Calculated properties

monoclinic W₂SbAs₃O₁₂ (No. 6) | AMSET without the carriers' screening of phonons (r2SCAN's bands fitted to HSE06's, with spin-orbit coupling) | share of polar phonons in the pure crystal's scattering of electrons at 900 K: 69 % | ratio of the best axis's peak power factor with electrons at 900 K by AMSET to the worst axis's at that doping: 772.3 | peak power factor with electrons at 900 K by AMSET along the best axis: 5.1 μW/(cm K²) | conductivity with 10¹⁹ electrons per cm³ at 900 K by AMSET: 4 S/cm | mobility with 10¹⁹ electrons per cm³ at 900 K by AMSET: 2 cm²/(V s)
rhombohedral CdAlSbS (No. 160) | AMSET without the carriers' screening of phonons (r2SCAN's bands fitted to HSE06's, with spin-orbit coupling) | share of polar phonons in the pure crystal's scattering of electrons at 900 K: 97 % | ratio of the best axis's peak power factor with electrons at 900 K by AMSET to the worst axis's at that doping: 1.4 | peak power factor with electrons at 900 K by AMSET along the best axis: 8.9 μW/(cm K²) | conductivity with 10¹⁹ electrons per cm³ at 900 K by AMSET: 99 S/cm | mobility with 10¹⁹ electrons per cm³ at 900 K by AMSET: 62 cm²/(V s)
monoclinic CaSnCl₄ (No. 12) | AMSET without the carriers' screening of phonons (r2SCAN's bands fitted to HSE06's, with spin-orbit coupling) | share of polar phonons in the pure crystal's scattering of electrons at 900 K: 90 % | ratio of the best axis's peak power factor with electrons at 900 K by AMSET to the worst axis's at that doping: 81.3 | peak power factor with electrons at 900 K by AMSET along the best axis: 3.5 μW/(cm K²) | conductivity with 10¹⁹ electrons per cm³ at 900 K by AMSET: 1 S/cm | mobility with 10¹⁹ electrons per cm³ at 900 K by AMSET: 1 cm²/(V s)
hexagonal Y₃CuGeSe₇ (No. 173) | AMSET without the carriers' screening of phonons (r2SCAN's bands fitted to HSE06's, with spin-orbit coupling) | share of polar phonons in the pure crystal's scattering of electrons at 900 K: 91 % | ratio of the best axis's peak power factor with electrons at 900 K by AMSET to the worst axis's at that doping: 4.3 | peak power factor with electrons at 900 K by AMSET along the best axis: 10.6 μW/(cm K²) | conductivity with 10¹⁹ electrons per cm³ at 900 K by AMSET: 11 S/cm | mobility with 10¹⁹ electrons per cm³ at 900 K by AMSET: 7 cm²/(V s)